Simulation summary

DFT-r2SCAN run on VRh₂ (No. 62) finished: volume = 13.6 Å³/atom
DFT-PBEsol run on Mo₂As₃P (No. 8) finished: bulk modulus = 166 GPa
G0W0 from r²SCAN run on In₃Te₂Se₂ (No. 12) finished: narrowing of the bands at the Fermi level by G0W0 from r2SCAN = -4 %, occupied bandwidth by G0W0 from r2SCAN = 7.12 eV, quasiparticle weight Z at the Fermi level by G0W0 from r2SCAN = 0.70
DFT-r2SCAN run on (1 0 0) AgTe₂ surface (No. 205) finished: surface energy = 0.19 J/m2
DFT-PBEsol run on HfTi₄Bi₄ (No. 87) finished: net magnetic moment = 0.00 μB/atom
PBE0 run on YCu2ScTe4 (P2/m) finished: net magnetic moment = 0.00 μB/atom
r²SCAN, from the optical spectrum run on SrPd₅ (No. 191) finished: plasma energy of the free electrons = 4.74 eV
DFT-r2SCAN run on Zr₂S (No. 58) finished: density = 6.36 g/cm³, energy above competing phases = -4 meV/atom, cohesive energy = 6.03 eV/atom, states at Fermi level = 0.55 per eV per atom
the Boltzmann equation for a metal (on r²SCAN's electron-phonon coupling, with PBEsol's spin-orbit correction) run on Ba2Ga3Sn (P3m1), spin-orbit: if heavy finished: phonon-limited resistivity at 300 K in r2SCAN, with any correction for spin-orbit coupling = 101.95 μΩ cm, phonon-limited resistivity at 300 K along the best direction = 69.98 μΩ cm, ratio of the highest to the lowest resistivity by direction = 16.87, mean free path of electrons at 300 K in r2SCAN, with any correction for spin-orbit coupling = 5.2 nm, Drude lifetime of the electrons at 300 K in r2SCAN, with any correction for spin-orbit coupling = 10.3 fs, resistivity at 300 K of a square wire 8 nm wide in r2SCAN, with any correction for spin-orbit coupling = 97.7 μΩ cm
DFT-r2SCAN run on (1 0 1) NiRhSn₄ surface (No. 123), without spin polarization finished: work function = 4.37 eV
an optimally tuned hybrid (PBE-based) run on orthorhombic zinc silicon nitride finished: tuned share of exact exchange at short range = 26.0 %, spread of the Wannier function that it's tuned on = 1.35 Å²
DFT-r2SCAN run on SrNi₃Ge₂ (No. 194) finished: net magnetic moment = 0.00 μB/atom
Boltzmann equation in r²SCAN run on BaCaMgP₂ (No. 36) finished: share of the lattice thermal conductivity that is tunnelling between modes in r2SCAN at 300 K = 4.40 %, ratio of the best direction's lattice thermal conductivity to the worst's at 300 K by the Boltzmann equation in r2SCAN = 1.77, lattice thermal conductivity in its worst direction at 300 K by the Boltzmann equation in r2SCAN = 2.04 W/(m K), mean width of the phonons, as a share of their frequency, in r2SCAN at 300 K = 1.7 %, mean lattice thermal conductivity at 300 K by the Boltzmann equation in r2SCAN = 2.74 W/(m K)
PBEsol, with the gap widened to HSE06's run on Cd₃In₂S₆ (No. 146) finished: electronic permittivity with the gap widened to HSE06's = 5.2, static permittivity with the gap widened to HSE06's = 8.9
r²SCAN with independent particles and HSE06's gap, where absorption reaches 1 per μm run on RbAs (P212121) finished: photon energy at which absorption reaches 1 per μm = 1.27 eV
DFT-r2SCAN run on YPd2Ge (Pnma), (100) surface finished: work function = 2.93 eV
DFT (LDA) run on MgB2O4 (C2/c) finished: density = 3.44 g/cm³, energy above competing phases = 14 meV/atom
DFT-r2SCAN run on (011̄5) FeCo surface (No. 166) finished: work function = 4.43 eV
r²SCAN+rVV10 run on beta-cobalt metal finished: density = 9.14 g/cm³, energy above competing phases = 8 meV/atom, cohesive energy = 4.97 eV/atom, states at Fermi level = 0.61 per eV per atom; vs expt.: density 8.8 g/cm³ (fcc, 298 K), cohesive energy 440 kJ/mol (fcc, heat of atomization at 298 K)
DFT-r2SCAN run on (1 1 0) LiBiSi₂O₆ surface (No. 15) finished: surface energy = 0.56 J/m2
r²SCAN+rVV10 run on CsPrCdTe₃ (No. 63) (remark: 4f moments left out) finished: net magnetic moment = 0.00 μB/atom
derived from perturbation theory for the dielectric response (r²SCAN) run on NaBiTe₂ (No. 166) finished: largest principal refractive index = 3.77, mean Born charge of Bi = 4.96 e
r²SCAN+U run on CuNbO₃F (No. 2) finished: bulk modulus = 110 GPa
r²SCAN+rVV10 run on Cs₂Cu₂TiTe₄ (No. 21) finished: formation energy = -0.87 eV/atom